DFT results

the reaction BHOH* → BH* + OH* on Mo(111); r²SCAN+rVV10//rev-vdW-DF2 (remark: not checked against measurements); Δ_rE for separately adsorbed species: -0.16 eV
reaction Ti(N(CH3)2)2* → Ti(CH3NCH2)(N(CH3)2)* + H* on N/Ti-terminated TiN(100); r²SCAN+rVV10//rev-vdW-DF2 (remark: this method puts whole depositions too far uphill); Δ_rE for separately adsorbed species: 0.44 eV
amorphous Al2O3 with 7.2 OH/nm², reaction O-H* + Hf(NMe2)4 → O-Hf(NMe2)3* + HNMe2 (Hf(NMe2)4 = tetrakis(dimethylamido)hafnium) at a full inhibitor layer of bis(dimethylamino)dimethylsilane (bound by SiMe2(NMe2)2 + H* → SiC4H12N* + C2H7N; 1.8 per nm²), less one molecule per cell,, A = 1.11 nm² per cell; r²SCAN+rVV10 (remark: not checked against measurements; one patch of a glass that a learned potential made; other bonds change too; the slab has a lower form); reaction energy to the adsorbed products, relative to the separated reactants: -3.27 eV; net reaction energy with reactants and products at infinite separation: -1.60 eV
amorphous SiO2 with 4.1 OH/nm², reaction O-H* + SiH3(nBu) → O-SiH2(nBu)* + H2 (SiH3(nBu) = butylsilane), A = 1.45 nm² per cell; ωB97M-V//r²SCAN+rVV10 (remark: not checked against measurements; one patch of a glass that a learned potential made; the slab has a lower form); reaction energy to the adsorbed products, relative to the separated reactants: -1.44 eV; net reaction energy with reactants and products at infinite separation: -1.40 eV; gaseous product desorption energy: 0.04 eV
the reaction AlH3(N(CH3)3)* → AlH2(N(CH3)3)* + H* on Al-terminated RuAl(100); RPBE//rev-vdW-DF2 (remark: this method puts whole depositions too far uphill); Δ_rE for separately adsorbed species: 0.59 eV
bond-breaking step that turns adsorbed CH3O into adsorbed CH3 plus oxygen adatom on Al/Ir-terminated IrAl(110); rev-vdW-DF2 (remark: not checked against measurements); Δ_rE for separately adsorbed species: -0.27 eV
the reaction HCO* → CO* + H* on Si-terminated MnP-type RhSi(011) (axes b < a < c); RPBE//rev-vdW-DF2 (remark: not checked against measurements); Δ_rE for separately adsorbed species: -0.33 eV
the reaction CH3NCNCH3* → CH3NCNCH2* + H* on Si-terminated CoSi2(111); r²SCAN+rVV10//rev-vdW-DF2 (remark: not checked against measurements); Δ_rE for separately adsorbed species: 0.81 eV
MoO(OH)Br2* → MoOBr2* + OH* on Si-terminated tetragonal MoSi2(112); optB88-vdW//rev-vdW-DF2 (remark: this method puts whole depositions too far uphill; the surface itself rearranges); Δ_rE for separately adsorbed species: -0.66 eV
bond-breaking step that turns adsorbed CH3C(CH2)NCCH into adsorbed CH3C(CH)NCCH plus hydrogen adatom on Co/Si-terminated CoSi(100); RPBE//rev-vdW-DF2 (remark: not checked against measurements); Δ_rE for separately adsorbed species: 0.11 eV
the reaction TiCpCl3* + H* → TiCl3* + CpH* on Si-terminated C49-TiSi2(021) (axes a < c < b); RPBE//rev-vdW-DF2 (remark: this method puts whole depositions too far uphill; the surface itself rearranges); Δ_rE for separately adsorbed species: -0.02 eV
H-transfer step from adsorbed CH2C(CH2)CHO to the Ru(10-11) surface, CH2C(CH2)CHO* → CH2C(CH2)CO* + H*; optB88-vdW//rev-vdW-DF2 (remark: not checked against measurements); Δ_rE for separately adsorbed species: -0.11 eV
reaction AlH(acac)* → Al(acac)* + H* on Ni(111), acac: acetylacetonate; r²SCAN+rVV10//rev-vdW-DF2 (remark: this method puts whole depositions too far uphill); Δ_rE for separately adsorbed species: -0.12 eV
Si(111), with one H on each top Si atom, etch step (*Si)2SiF2 + F(g) → (*Si)SiF3 + *Si• (F• breaking the Si-Si back bond; once the site has reacted with 1 HF), 1.15 nm² cell; RPBE//r²SCAN+rVV10 (remark: not checked against measurements; the path was followed in a higher electronic state); energy of the product relative to the separated reactants: -3.75 eV
clean Si(001)-(2×1), reaction C2H2(g) → C2H2* (addition to dangling bonds; one C atom bonds to each site) at neighbouring atoms of two dimers in one row (bare Ge and bare Ge), A = 2.36 nm² per surface cell; RPBE//r²SCAN+rVV10 (remark: not checked against measurements; a state with two lone dangling bonds may have a lower, spin-polarized form); E(product) − E(separated reactants): -1.09 eV
amorphous InGaZnO4 with 6.9 OH per nm², reaction O-H* + O-SiH2(NHtBu)* → (O)2SiH2* + tBuNH2 (later ligand exchange; following O-H* + SiH2(NHtBu)2 → O-SiH2(NHtBu)* + tBuNH2; the grafted Si is bonded to one O of the surface), 1.16 nm² cell; rev-vdW-DF2//r²SCAN+rVV10 (remark: not checked against measurements; one patch of a glass that a learned potential made); reaction energy to the separated products at the best site found: 0.28 eV